Calculated properties

According to r2SCAN meta-GGA, cesium hexafluorotitanate(IV) (#225) has a calculated smallest direct gap of 5.642 eV. According to DFT (PBEsol), dicesium selenide (#43) has a calculated smallest direct gap of 2.228 eV.